First-principles data

La3YMg (space group C2/m) / DFT (r2SCAN) / μ_0M_s 0.015 T / spin polarisation at the Fermi level -5 %
tetragonal FrAmCl$_{3}$ (space group No. 140) / r2SCAN+rVV10 / μ_0M_s 0.47 T
monoclinic Rb$_{2}$Ni(SeO$_{4}$)$_{2}$·6H$_{2}$O (space group No. 14) / r2SCAN+U / μ_0M_s 0.066 T
tetragonal Ta$_{2}$MnRh$_{9}$ (space group No. 123) / DFT (r2SCAN) / μ_0M_s 0.22 T / spin polarisation at the Fermi level 23 %
monoclinic Rb$_{2}$Pu$_{2}$HfSe$_{6}$ (space group No. 12) / r2SCAN+rVV10 / μ_0M_s 0.33 T
orthorhombic La$_{4}$Ga$_{3}$Ge (space group No. 25) / DFT (r2SCAN) / μ_0M_s 0.074 T / spin polarisation at the Fermi level 43 %
TlMn(PO4)2 (space group R-3) / r2SCAN+U / μ_0M_s 0.22 T / spin polarisation at the Fermi level -52 %
orthorhombic V$_{3}$CrRu$_{4}$ (space group No. 47) / DFT (r2SCAN) / μ_0M_s 0.48 T / spin polarisation at the Fermi level 66 %
monoclinic HfVO$_{4}$ (space group No. 12) / r2SCAN+U / μ_0M_s 0.15 T
tetragonal Sc$_{4}$MgCu (space group No. 123) / DFT (r2SCAN) / μ_0M_s 0.22 T / spin polarisation at the Fermi level -8 %
monoclinic La$_{2}$YB$_{10}$O$_{19}$ (space group No. 5) / DFT (r2SCAN) / μ_0M_s 0.035 T / spin polarisation at the Fermi level 100 %
Sc6Mg2CS (space group Fm-3m) / DFT (r2SCAN) / μ_0M_s 0.031 T / spin polarisation at the Fermi level -25 %
orthorhombic MnPd$_{14}$Pt (space group No. 38) / DFT (r2SCAN) / μ_0M_s 0.49 T / spin polarisation at the Fermi level -67 %
orthorhombic TiNi$_{6}$Al$_{6}$ (space group No. 71) / DFT (r2SCAN) / μ_0M_s 0.11 T / spin polarisation at the Fermi level 25 %
monoclinic Hg$_{3}$VO$_{2}$F$_{6}$ (space group No. 12) / r2SCAN+U+rVV10 / μ_0M_s 0.069 T
monoclinic RhO(PO$_{4}$) (space group No. 15) / DFT (r2SCAN) / μ_0M_s 0.18 T / spin polarisation at the Fermi level -59 %
orthorhombic Cs$_{2}$CrAs$_{2}$ (space group No. 72) / r2SCAN+rVV10 / μ_0M_s 0.13 T / spin polarisation at the Fermi level 100 %
monoclinic C$_{8}$H$_{16}$MnN$_{8}$O$_{6}$ (space group No. 14) / r2SCAN+rVV10 / μ_0M_s 0.16 T
Sc5Ge2Te2 (space group Cmce) / DFT (r2SCAN) / μ_0M_s 0.12 T / spin polarisation at the Fermi level -13 %
orthorhombic nickel tantalate (NiTa$_{2}$O$_{6}$) (space group No. 60) / r2SCAN+U / μ_0M_s 0.23 T
monoclinic Rb$_{2}$MgPu$_{2}$Se$_{6}$ (space group No. 12) / r2SCAN+rVV10 / μ_0M_s 0.27 T
monoclinic CoRh$_{6}$Pt$_{2}$ (space group No. 12) / DFT (r2SCAN) / μ_0M_s 0.44 T / spin polarisation at the Fermi level 12 %
La5Ni2Sn (space group I4/mcm) / DFT (r2SCAN) / μ_0M_s 0.022 T / spin polarisation at the Fermi level 8 %
tetragonal UCuAsN (space group No. 129) / DFT (r2SCAN) / μ_0M_s 0.21 T / spin polarisation at the Fermi level 72 %
monoclinic CeCuSe$_{2}$ (space group No. 14) / DFT (r2SCAN) / μ_0M_s 0.13 T
monoclinic Sr$_{2}$AmOsO$_{6}$ (space group No. 14) / DFT (r2SCAN) / μ_0M_s 0.25 T / spin polarisation at the Fermi level 100 %
orthorhombic La$_{2}$YIr (space group No. 62) / DFT (r2SCAN) / μ_0M_s 0.043 T / spin polarisation at the Fermi level -6 %
tetragonal Mg$_{2}$Ir$_{2}$Zn (space group No. 127) / DFT (r2SCAN) / μ_0M_s 0.076 T / spin polarisation at the Fermi level -65 %
rhombohedral K$_{4}$Np$_{3}$TiS$_{8}$ (space group No. 166) / r2SCAN+rVV10 / μ_0M_s 0.37 T / spin polarisation at the Fermi level 100 %
Rb2CuCoCl6 (space group C2/m) / r2SCAN+U / μ_0M_s 0.096 T
orthorhombic Ti$_{12}$Al$_{3}$Ge (space group No. 47) / DFT (r2SCAN) / μ_0M_s 0.031 T / spin polarisation at the Fermi level 4 %
monoclinic Y$_{2}$RhSi$_{2}$ (space group No. 12) / DFT (r2SCAN) / μ_0M_s 0.069 T / spin polarisation at the Fermi level 29 %